With r²SCAN, we obtain for tetragonal PdSrF4 (#140) (at 300 K) a median mean free path (MFP) of heat-conducting phonons of 38 nm, a median heat-carrier speed of 2.3 km s⁻¹ and a median τph (heat carriers) of 15 ps. Calculations on hexagonal SrSb2O6 (#193) (at 600 K) with r²SCAN yield a median mean free path (MFP) of heat-conducting phonons of 20 nm, a median heat-carrier speed of 2.9 km s⁻¹ and a median τph (heat carriers) of 7.3 ps.